When S on Si's site at the 90° Shockley partial in Si (space group Fd-3m) (Burgers vector 1/6⟨112⟩, line along ⟨110⟩, glide plane (111), core structure: glide set, with the single-period reconstruction, one defect per 15.4 Å of line) is calculated with r²SCAN, the distance from S to its nearest atom (in the bulk, charge +1) is 2.44 Å, the Löwdin charge of S (in the bulk, charge +1) is -0.08 e and the Hirshfeld moment of S (in the bulk, charge +1) is 0.06 μB.
When S on Te's site at the perfect screw dislocation in ZnTe (space group F-43m) (b = 1/2⟨110⟩, u = ⟨110⟩, minimum-energy core found, linear defect density of one per 17.3 Å) is calculated with r²SCAN, the distance from S to its nearest atom (in the bulk, charge 0) is 2.41 Å, the Löwdin charge of S (in the bulk, charge 0) is -1.06 e and the relaxation volume (in the bulk, charge 0) is -20.6 Å³.